Within PBEsol on r2SCAN+rVV10 geometries, rock-salt MgO with 1 Hf for Mg and 1 Mg vacancy in 16 formula units (lowest arrangement found, stress-free, space group I4/mmm, pseudocubic axes a ≤ b ≤ c) (remark: not checked against measurements) is found to have a mean Born dynamical charge of magnesium in the a direction of 1.99 e, a bb component of the Born effective charge tensor averaged over Mg sites of 1.99 e, an average Born effective charge of Mg along the c axis of 1.99 e, a mean Born dynamical charge of hafnium in the a direction of 4.65 e, a bb component of the Born effective charge tensor averaged over Hf sites of 4.65 e and an average Born effective charge of Hf along the c axis of 4.43 e.